Computed values

compound  symmetry  system  functional  remark  result
a-InGaZnO₄ (cooling rate 270 K/ps)  -  In atom (bonded to 5 O; 3.40 Å from the defect) at interstitial H (charge -1; as a hydroxyl; nearest metals Zn at 2.6 Å, In at 2.6 Å, In at 2.7 Å, Ga at 3.0 Å and In at 3.4 Å)  r²SCAN  not checked against measurements; a learned potential made the glass; metals trap two of the electrons, and in HSE06 such forms are almost never as stable as charge +1; without the cell's charged background, about 0.2 eV higher per unit of positive charge; with the core hole its sign may differ  initial-state In 1s binding-energy shift (relative to its element's mean in the defect-free film) -0.30 eV; initial-state In 1s binding-energy shift (relative to the same atom without the defect) 0.16 eV
fluorinated β-Ga2O3(010), with 11.6 F per nm²  -  reaction Ga(CO)2* + 3 F* → Ga vacancy + GaF3(CO)2(g) at a top Ga atom (originally bonded to 3 F and 2 O), 1.37 nm² cell  HSE06-D3(BJ)//r2SCAN+rVV10  not checked against measurements; a state may be metastable; the surface is metastable, as it has a lower form  desorption energy of the etch product 3.93 eV
bare CoSi₂(111) slab whose topmost trilayer is Si–Co–Si  -  surface Co atom (bonded to 7 Si, and to Cl of the adsorbate; 0.5 Å below the adsorbate-free surface's top heavy atom; one of 2 alike) beside reacted SOCl2 (split into OS (on Co and Si) and 2 × Cl (on Co and Si)), θ = 0.91 nm⁻²  r2SCAN ΔSCF on r2SCAN+rVV10 geometries  its lab check passed, but had no case like this; its calibration, in a metal, may not carry over; other products may be lower  core-level Co 2p3/2 binding energy (from the Fermi level, calibrated to one measured line) 778.28 eV
surface reaction Rh(CH₃)(PF₃)₂(ads) + H(ads) → Rh(PF₃)₂(ads) + CH₄(ads) on Rh(111)  -  -  r2SCAN+rVV10//rev-vdW-DF2  this method puts whole depositions too far uphill; the slab's lower magnetic state isn't used  reaction energy (each species adsorbed separately) 0.20 eV
amorphous Si3N4 with 4.3 NH2 and 4.3 NH per nm²  -  reaction N-H* + CoCp2 → N-Co(C5H5)* + CpH (CoCp2 = bis(cyclopentadienyl)cobalt), 1.16 nm² cell, gas at 10 Pa  transition-state theory on r2SCAN+rVV10  this method missed its lab check on sticking probabilities; a lower path may exist; a spin crossing wasn't calculated; its edge-sharing tetrahedra may be unusually reactive; its electronic state is in doubt; one patch of a glass that a learned potential made; the slab has a lower form  log10 of the net rate per site in s⁻¹, ignoring competing reactions (150 °C) -10.4; log10 of the net rate per site in s⁻¹, ignoring competing reactions (250 °C) -8.1; log10 of the net rate per site in s⁻¹, ignoring competing reactions (350 °C) -7.0; log10 of the net rate per site in s⁻¹, ignoring competing reactions (450 °C) -6.1
Si  Fd-3m  Ge on Si's site at the Frank partial of interstitial type, Burgers vector 1/3⟨111⟩, line along ⟨110⟩, fault plane (111), core structure: 5/7 ring, with every atom fourfold, one defect per 15.4 Å of line  HSE06 on r2SCAN geometries  the same calculation in r2SCAN missed its lab check  binding energy to the dislocation (positive if they attract, Fermi level 0.19 eV above the valence band) 0.14 eV; binding energy to the dislocation (positive if they attract, Fermi level 0.8 eV above the valence band) 0.14 eV
zinc-blende InAs  F-43m  O on As's site, in the growth that favours it most, with chemical potentials relative to the elements of -3.19 eV for O and -0.72 eV for As  r2SCAN+rVV10 with HSE06 band edges + a hydrogenic model with r2SCAN's band mass  not checked against measurements  formation energy with Fermi level at valence band top (charge 0) 1.76 eV
amorphous indium gallium zinc oxide with an atomic ratio of In:Ga:Zn = 1:4:1  -  O atom (bonded to 1 In, 2 Ga and 1 Zn; 2.47 Å from the defect) at an O vacancy (charge +2; the missing O was bonded to 3 Ga; nearest metals Ga at 1.8 Å, Ga at 2.1 Å, Ga at 2.3 Å, In at 2.8 Å and Ga at 3.3 Å)  LAK on r2SCAN geometries  such values missed their lab check; a learned potential made the glass; includes a lasting rearrangement of the glass  quadrupole coupling C_Q of ¹⁷O 3.51 MHz
amorphous In-Ga-Zn oxide (In:Ga:Zn = 1:3:2)  -  Zn atom (neighbours O at 1.98, 2.00, 2.02 and 2.07 Å; nearest metal Ga at 3.03 Å), defect-free, quenched sample 3  r²SCAN  not checked against measurements; a learned potential made the glass  initial-state Zn 1s binding-energy shift (relative to its element's mean in the defect-free film) -0.29 eV
amorphous indium gallium zinc oxide with an atomic ratio of In:Ga:Zn = 2:1:2  -  Zn atom (neighbours O at 1.89, 1.91, 1.94 and 2.01 Å; nearest metal Ga at 2.86 Å; 3.48 Å from the defect) at an O vacancy (charge +2; the missing O was bonded to 1 In and 3 Zn; nearest metals Zn at 1.8 Å, Zn at 2.7 Å, In at 3.1 Å, Zn at 3.5 Å and Ga at 3.6 Å)  HSE06 on r2SCAN geometries  such values missed their lab check; a learned potential made the glass; includes a lasting rearrangement of the glass  quadrupole coupling C_Q of ⁶⁷Zn 20.8 MHz; field-gradient asymmetry η 0.28
tetragonal CaNiN  #131  (111) single crystal, transport along [11̄0], fully diffuse surface scattering (p = 0)  r2SCAN + a Boltzmann size-effect model  not checked against measurements; its bulk resistivity comes from a calculation that missed its lab check  square-wire resistivity at 295 K (5 nm wide) 25.5 μΩ cm; square-wire resistivity at 295 K (10 nm wide) 14.1 μΩ cm; square-wire resistivity at 295 K (20 nm wide) 8.31 μΩ cm
bare Co(0001)  -  inhibitor layer of (dimethylamino)trimethylsilane (bound by SiMe3(NMe2) → SiC5H14N* + ½ H2), 1.47 nm² cell, 0.7 molecules per nm²  r2SCAN+rVV10  -  work function 3.98 eV
bcc Mo(110)/C (3.6 atoms/nm²)/bcc Mo(110) interface  -  lower layer first, close-packed rows parallel  r²SCAN  an idealized interface  net Bader charge per area of the C -5.5 e/nm²
hydroxylated α-Al2O3(0001), with 15.3 bridging OH per nm²  -  Zr atom (in Cl3Zr; bonded to 3 Cl, and to 3 O of the surface) of the adsorbed product of the step O-H* + ZrCl4 → O-ZrCl3* + HCl, coverage 0.73 per nm²  r2SCAN+rVV10  the product may have lower forms  shortest bond length Zr-Cl 2.42 Å; longest bond length Zr-Cl 2.46 Å; shortest bond length Zr-O (to the surface) 1.98 Å; longest bond length Zr-O (to the surface) 2.29 Å; height above the adsorbate-free surface's top heavy atom 1.6 Å
wz-Al₀.₇₅Sc₀.₂₅N with a cation-site In concentration of 8.33%  -  relaxed lattice parameters and positions (zero stress), one Al₃₂Sc₁₂In₄N₄₈ SQS, no configurational averaging  r2SCAN+rVV10  -  density 3.776 g/cm³; effective polar phonon frequency (perpendicular to c) 605 cm-1; effective polar phonon frequency (along c) 509 cm-1
hydroxylated α-cristobalite SiO₂(101) surface with a single-silanol density of 4.9 OH/nm²  -  etch step (*O)2SiF2 + HCl(g) → (*O)SiClF2 + *OH (HCl breaking the Si-O back bond; once the site has reacted with 1 HF), surface unit cell of 1.63 nm²  transition-state theory on rev-vdW-DF2//r2SCAN+rVV10  r2SCAN+rVV10 missed its lab check on barriers  log10 of the rate of crossing the barrier in s⁻¹ (from the gas at 1 Torr, per free site, 25 °C) -16.8; log10 of the rate of crossing the barrier in s⁻¹ (from the gas at 1 Torr, per free site, 250 °C) -8.7; log10 of the rate of crossing the barrier in s⁻¹ (from the gas at 1 Torr, per free site, 600 °C) -4.3; log10 of the rate constant of crossing the barrier in s⁻¹ (from the adsorbed state, 25 °C) -14.3; log10 of the rate constant of crossing the barrier in s⁻¹ (from the adsorbed state, 250 °C) -3.1; log10 of the rate constant of crossing the barrier in s⁻¹ (from the adsorbed state, 600 °C) 2.9
organosilicate glass (SiCOH) with CH2 as a quarter of its bridges (modelled as Si32C16O48H32)  -  one Cl2 molecule  transition-state theory on PBE0-D3(BJ) on r2SCAN+rVV10 geometries  not checked against measurements; the glass is a bond-switching model; for the intact gas, which may also react with the glass; may be too low, as a cell with no path isn't counted; uncertain by an order of magnitude or more; a real film may be far more permeable; in some cells one of the path's saddles is unconfirmed, so the barrier may be too low  log10 of the permeability in mol/(m s Pa) (dilute gas, 200 °C, median over 2 cells) -41.6; log10 of the permeability in mol/(m s Pa) (dilute gas, 400 °C, median over 2 cells) -34.0
the Σ17 (223)[1-10] symmetric tilt grain boundary in fcc Cu  -  -  r²SCAN  this method missed its lab check  grain boundary energy 0.703 J/m²; excess volume per area 0.08 Å
SiH₂OC(CH₃)(CHC(CH₃)(O)) adsorbed on the Ir (211) facet  -  -  optB88-vdW//rev-vdW-DF2  the same calculation in rev-vdW-DF2 missed its lab check; a pose with a barely broken bond is lower; some starts fell apart, so it may be short-lived  formation energy (against CH4(g), H2O(g), SiH4(g) and H2(g)) 1.32 eV
Ge(100)-p(2×2) + 9.4 F/nm², adsorbed on the bare buckled-dimer surface  -  surface unit cell of 1.28 nm²  r2SCAN+rVV10  a rebuilt layer, which a real surface needn't reach; from a provisional projection  mean F-Ge ICOHP (added F bonded to 1 Ge) -7.46 eV; mean F-Ge bond order ICOBI (added F bonded to 1 Ge) 0.72
C₆H₆-covered Ru(101̄5)  -  1.69 nm² surface supercell  rev-vdW-DF2  not checked against measurements; at best metastable in rev-vdW-DF2; a forced packing, past saturation  mean adsorption energy per adsorbate (negative if bound) (3.5 per nm²) -1.20 eV
substitutional Fe on the Li site at the 180° (112̄0) domain wall of LiNbO₃ (R3c)  -  Y-type wall, q = +2, defect at (0.25, 0.25, 0.25) in the rhombohedral cell of the paraelectric parent, 82 Å² of wall per defect  PBEsol on r2SCAN+rVV10 geometries  not checked against measurements; uncorrected for its images' field, which can attract the wall  barrier for the wall to step through the defect (easier direction) 0.585 eV; barrier for the wall to step through the defect (harder direction) 0.646 eV; highest overall climb for the wall to pass the defect (easier direction) 0.646 eV; highest overall climb for the wall to pass the defect (harder direction) 0.676 eV
vacuum-separated ZrO₂ (100) slab containing 6 cation planes and constructed from the non-centrosymmetric orthorhombic structure (space group Pca2_1)  -  polar axis c, 1×2 cell, bare, doped with 1 Si for Zr per 51 Å² cell, dopants in the second cation layer  PBEsol on r2SCAN+rVV10 geometries  not checked against measurements; includes the doped film's leaving its phase  solution energy (taking up α-cristobalite and giving off monoclinic ZrO2) 0.218 eV per Si; change on doping in the vacuum-level step (face near the dopants minus far face) -0.05 eV
wurtzite Al₀.₆₇Sc₀.₃₃N(0001) capacitor with short-circuited Al(111) electrodes  -  8 cation planes thick, ordered alloy with zigzag chains of the rarer cation, fcc Al strained to fit the film, abrupt single-domain model, with 1/3 N added for each outermost cation at its top interface, polarized away from the top interface  RPBE on r2SCAN+rVV10 geometries  the same calculation in HSE06 missed its lab check; an electrode reconstructed  electron barrier (interface that the polarization points away from) 0.73 eV; electron barrier (interface that the polarization points toward) 0.99 eV; hole barrier (interface that the polarization points away from) 2.29 eV; hole barrier (interface that the polarization points toward) 2.03 eV